First-principles data

CH2ClI [Pna21] was studied in r2SCAN+rVV10, where its enthalpy of formation equals -0.13 eV per atom.
orthorhombic Au2 In1 Sn3 [Ibam] was studied in r2SCAN, where its enthalpy of formation equals -0.04 eV per atom.
Within r2SCAN, tetragonal Ru4 Sn3 Ti1 [I4/mmm] is found to have an enthalpy of formation of -0.33 eV per atom.
Ba6SrMg [I4/mmm] was studied in r2SCAN, where its enthalpy of formation equals 0.02 eV per atom.
Ba2Ir3AgSn4 [P-4m2] was studied in r2SCAN, where its enthalpy of formation equals -0.44 eV per atom.
Within r2SCAN, tetragonal B1 Pd2 Rh1 Sr1 [P4/mmm] is found to have an enthalpy of formation of -0.51 eV per atom.
Within r2SCAN, hexagonal Al1 Zr3 [P63/mmc] is found to have an enthalpy of formation of -0.30 eV per atom.
Within r2SCAN, tetragonal Ba2 Ga4 Pt3 Rh1 [P-4m2] is found to have an enthalpy of formation of -0.84 eV per atom.
Within r2SCAN, YNi4Ge2 [P42/mnm] is found to have an enthalpy of formation of -0.51 eV per atom.
Within r2SCAN+U, orthorhombic B1 Cr1 O4 Pb1 [Pnma] is found to have an enthalpy of formation of -2.25 eV per atom.
Within r2SCAN, tetragonal Ag1 Ba1 Ga1 In2 [I4mm] is found to have an enthalpy of formation of -0.47 eV per atom.
tetragonal Mo6 Nb1 V1 [P4/mmm] was studied in r2SCAN, where its enthalpy of formation equals -0.08 eV per atom.
Within r2SCAN+rVV10, tetragonal Al1 Cd2 Na1 Se4 [I-42m] is found to have an enthalpy of formation of -0.95 eV per atom.
orthorhombic Gd2 Hg1 Pb3 [Cmmm] was studied in r2SCAN, where its enthalpy of formation equals -0.51 eV per atom.
Within r2SCAN, siliceous ferrierite (silica) [Immm] is found to have an enthalpy of formation of -3.00 eV per atom. In the lab, SiO2 (alpha quartz, P3121) shows a formation enthalpy of -910.94 kJ/mol.
Within r2SCAN, CuReO3F2 [P21/m] is found to have an enthalpy of formation of -1.76 eV per atom.
tetragonal Ag1 In2 Pt2 [P4/mbm] was studied in r2SCAN, where its enthalpy of formation equals -0.42 eV per atom.
orthorhombic Fe4 La2 O11 Ra2 [Cmmm] was studied in r2SCAN+U, where its enthalpy of formation equals -2.58 eV per atom.
orthorhombic K1 O6 S1 V1 [P212121] was studied in r2SCAN, where its enthalpy of formation equals -2.08 eV per atom.
Ag2GeO4 [Fddd] was studied in r2SCAN, where its enthalpy of formation equals -0.79 eV per atom.
monoclinic niobium pentachloride [P21/c] was studied in r2SCAN+rVV10, where its enthalpy of formation equals -1.58 eV per atom. In experiments on NbCl5 (C2/m), the formation enthalpy is -787 kJ/mol (298 K).
Within r2SCAN+rVV10, trigonal As4 Ba3 Cu2 Zn2 [P-3m1] is found to have an enthalpy of formation of -0.86 eV per atom.
Within r2SCAN, trigonal Mg1 O8 Rb1 S2 [P-3] is found to have an enthalpy of formation of -1.83 eV per atom.
monoclinic Ba4 Co4 La2 O15 Sr2 [Cc] was studied in r2SCAN+U, where its enthalpy of formation equals -2.56 eV per atom.
Within r2SCAN+rVV10, tetragonal Bi1 Ca1 P1 Sr2 [P4/mmm] is found to have an enthalpy of formation of -1.11 eV per atom.
Within r2SCAN, tetragonal Pb3 Sr2 [P4/mbm] is found to have an enthalpy of formation of -0.60 eV per atom.
Within r2SCAN, V2W3Cr [Cmmm] is found to have an enthalpy of formation of -0.02 eV per atom.
Within r2SCAN+rVV10, monoclinic Br5 Ca1 Cs1 Hg1 [C2/c] is found to have an enthalpy of formation of -1.57 eV per atom.
monoclinic C11H18INO6 [P21] was studied in r2SCAN+rVV10, where its enthalpy of formation equals -0.40 eV per atom.
Within r2SCAN, orthorhombic B2 Fe3 [Immm] is found to have an enthalpy of formation of -0.17 eV per atom.
Within r2SCAN, cubic Al1 Cu1 Y2 [Fm-3m] is found to have an enthalpy of formation of -0.31 eV per atom.
monoclinic Cl6 Co1 K1 Ru1 [C2] was studied in r2SCAN+U+rVV10, where its enthalpy of formation equals -1.17 eV per atom.